Computed values

With HSE03, we obtain for a neutral Ir interstitial in BaCaIr2N2 in P-4m2, #115 (24-atom host supercell) a DOS within ~0.4 eV of E_F of 0.239 states/eV per atom.